When a Zn atom (bonded to 3 O; to 4 O without the defect; 3.63 Å from the defect) at interstitial H (charge -1; as a hydroxyl; nearest metals Zn at 2.5 Å, Zn at 2.6 Å, Ga at 2.7 Å, Zn at 2.7 Å and Ga at 2.7 Å) in amorphous Ga-Zn oxide (Ga:Zn = 1:2) is calculated with r²SCAN (remark: such values missed their lab check; a learned potential made the glass; metals trap two of the electrons, and in HSE06 such forms are almost never as stable as charge +1; includes a lasting rearrangement of the glass; the sign means little, as η is near 1), the ⁶⁷Zn NMR quadrupolar coupling parameter C_Q is 38.6 MHz and the asymmetry η_Q of the quadrupole coupling tensor is 0.90.
We ran r²SCAN on a Zn atom (with a share of the trapped electrons; neighbours O at 1.95 and 2.04 Å; H at 1.74 Å; nearest metal In at 2.57 Å; 1.15 Å from the defect) at an O vacancy holding one H (charge -1; as H on metal; the missing O was bonded to 1 In and 2 Zn; nearest metals Zn at 1.2 Å, In at 1.8 Å, Zn at 2.0 Å, Zn at 3.2 Å and Zn at 3.3 Å) in non-crystalline In–Ga–Zn oxide with [In]:[Ga]:[Zn] = 2:1:3 (remark: such values missed their lab check; a learned potential made the glass; it may ionize in a larger cell; metals trap two of the electrons, and in HSE06 such forms are almost never as stable as charge +1) and found that its ⁶⁷Zn NMR quadrupolar coupling parameter C_Q is -17.1 MHz and its asymmetry η_Q of the quadrupole coupling tensor is 0.27.
We ran LAK on r2SCAN geometries on a Zn atom (bonded to 4 O; 2.46 Å from the defect) at interstitial H (charge +1; as a hydroxyl; nearest metals Zn at 2.3 Å, Zn at 2.5 Å, Zn at 2.5 Å, Zn at 2.5 Å and In at 2.6 Å) in amorphous In-Zn oxide (In:Zn = 1:3) (remark: such values missed their lab check; a learned potential made the glass) and found that its ⁶⁷Zn NMR quadrupolar coupling parameter C_Q is 52.3 MHz.
When a Zn atom (neighbours O at 1.87, 1.93 and 2.15 Å; H at 1.76 Å; nearest metal Zn at 2.58 Å; 1.76 Å from the defect) at an O vacancy holding one H (charge -1; as H on metal; the missing O was bonded to 4 Zn; nearest metals Zn at 1.9 Å, Zn at 1.9 Å, Zn at 2.0 Å, Zn at 2.5 Å and In at 3.0 Å) in amorphous In-Zn oxide (In:Zn = 1:5) is calculated with r²SCAN (remark: such values missed their lab check; a learned potential made the glass; it may ionize in a larger cell; metals trap two of the electrons, and in HSE06 such forms are almost never as stable as charge +1), the ⁶⁷Zn NMR quadrupolar coupling parameter C_Q is -27.3 MHz and the asymmetry η_Q of the quadrupole coupling tensor is 0.78.